{"compound": "Si4C3Ge", "space_group": "P-43m, cubic", "system": "+3% biaxial strain in the (001) plane", "method": "MS-PBEl", "strain energy [meV atom⁻¹]": 20.62, "mean in-plane stress σ_∥ (positive = tensile) [GPa]": 8.609}
{"compound": "AgTlTe", "space_group": "Pnma, orthorhombic", "system": "-0.8% biaxial strain in the (001) plane", "method": "DFT-r2SCAN", "strain energy [meV atom⁻¹]": 0.340, "mean in-plane stress σ_∥ (positive = tensile) [GPa]": -0.245}
{"compound": "RaSrBr4", "space_group": "R-3m, rhombohedral", "system": "+3% biaxial strain in the (0001) plane, other dimensions held", "method": "PET-MAD-S 1.6+D3(BJ) (machine-learned potential)", "strain energy [meV atom⁻¹]": 11.84, "mean in-plane stress σ_∥ (positive = tensile) [GPa]": 1.618}
{"compound": "In2AlGaAs2Sb2", "space_group": "Pm, monoclinic", "system": "+1.5% biaxial strain in the (001) plane", "method": "DFT (LDA)", "strain energy [meV atom⁻¹]": 3.817, "mean in-plane stress σ_∥ (positive = tensile) [GPa]": 1.546}
{"compound": "Ga4P2AsSb", "space_group": "P3m1", "system": "-2% uniaxial strain along [1-100]", "method": "DFT-r2SCAN", "strain energy [meV atom⁻¹]": 3.289, "uniaxial stress (tension positive) [GPa]": -2.404}
{"compound": "PbSnSeTe", "space_group": "Amm2, orthorhombic", "system": "+2% biaxial strain in the (010) plane", "method": "r²SCAN+rVV10", "strain energy [meV atom⁻¹]": 3.978, "mean in-plane stress σ_∥ (positive = tensile) [GPa]": 1.058}
{"compound": "Ca2Ti2SnSiO10", "space_group": "C2, monoclinic", "system": "+0.75% biaxial strain in the (010) plane", "method": "r²SCAN+D3(BJ)", "strain energy [meV atom⁻¹]": 0.880, "mean in-plane stress σ_∥ (positive = tensile) [GPa]": 1.521}
{"compound": "zinc-blende CdSe", "space_group": "F-43m", "system": "-1% uniaxial strain along [110]", "method": "mBEEF", "strain energy [meV atom⁻¹]": 0.643, "uniaxial stress (tension positive) [GPa]": -0.509}
{"compound": "CaZrN2", "space_group": "R-3m, rhombohedral", "system": "+1% biaxial strain in the (0001) plane, other dimensions held", "method": "DFT-r2SCAN", "strain energy [meV atom⁻¹]": 3.713, "mean in-plane stress σ_∥ (positive = tensile) [GPa]": 4.519}
{"compound": "BaMgBiF", "space_group": "P4/nmm", "system": "+2% biaxial strain in the (001) plane, other dimensions held", "method": "DFT-PBEsol", "strain energy [meV atom⁻¹]": 6.287, "mean in-plane stress σ_∥ (positive = tensile) [GPa]": 1.841}
{"compound": "cesium hexafluoroaurate (CsAuF6)", "space_group": "R-3, rhombohedral", "system": "-2% biaxial strain in the (10-10) plane", "method": "vdW-DF-C09", "strain energy [meV atom⁻¹]": 2.756, "mean in-plane stress σ_∥ (positive = tensile) [GPa]": -1.426}
{"compound": "Mg2Zn3S4Te", "space_group": "R3m", "system": "+1.5% biaxial strain in the (0001) plane, other dimensions held", "method": "SevenNet-0 (machine-learned potential)", "strain energy [meV atom⁻¹]": 4.025, "mean in-plane stress σ_∥ (positive = tensile) [GPa]": 1.785}
{"compound": "Al4N3P", "space_group": "P-43m, cubic", "system": "+0.75% biaxial strain in the (001) plane", "method": "MS0", "strain energy [meV atom⁻¹]": 0.938, "mean in-plane stress σ_∥ (positive = tensile) [GPa]": 1.787}
{"compound": "scheelite-type CaMoO4", "space_group": "I41/a", "system": "-1% biaxial strain in the (001) plane", "method": "optB86b-vdW+U", "strain energy [meV atom⁻¹]": 1.710, "mean in-plane stress σ_∥ (positive = tensile) [GPa]": -1.884}
{"compound": "gallium antimonide-I", "system": "+2% biaxial strain in the (001) plane", "method": "r²SCAN+D4", "strain energy [meV atom⁻¹]": 6.155, "mean in-plane stress σ_∥ (positive = tensile) [GPa]": 1.703}
{"compound": "Ba2Cu2Cd2S5", "space_group": "C2/m, monoclinic", "system": "-1% uniaxial strain along [001]", "method": "PET-OMAD-S+D3(BJ) (machine-learned potential)", "strain energy [meV atom⁻¹]": 0.556, "uniaxial stress (tension positive) [GPa]": -0.864}